Computed values

Q: What does PET-OMat-S (machine-learned potential) give for a nanosheet of GaAl5Se4S2?
A: The ΔE_mix vs. isostructural 2D Ga3Se2S and 2D Al3Se2S is 0.858 meV per atom.